DFT results

r2SCAN+rVV10 predicts that Fr2B2S5 (space group Cmcm) has an E_form of -0.89 eV per atom.
r2SCAN gives WFe14Al (space group P4/mmm) an E_form of -0.01 eV per atom.
r2SCAN+U predicts that Fe2PdO5 (space group C2/c) has an E_form of -1.26 eV per atom.
r2SCAN+rVV10 predicts that MnP2S6 (space group C2) has an E_form of -0.42 eV per atom.
r2SCAN gives Pd5HgSe (space group P4/mmm) an E_form of -0.23 eV per atom.
r2SCAN predicts that UMo13P9 (space group P-6m2) has an E_form of -0.60 eV per atom.
r2SCAN predicts that TaMoRuPt (space group Pmmm) has an E_form of -0.38 eV per atom.
r2SCAN predicts that Rb6ZrF12 (space group R-3) has an E_form of -2.92 eV per atom.
r2SCAN gives Ni9Si4B2 (space group I-42m) an E_form of -0.46 eV per atom.
r2SCAN predicts that ScAuAl (space group P-62m) has an E_form of -0.82 eV per atom.
r2SCAN gives Ti4Ta2Si3C3 (space group C2/c) an E_form of -0.80 eV per atom.
r2SCAN predicts that Ca2Sb2O5 (space group Pnma) has an E_form of -2.32 eV per atom.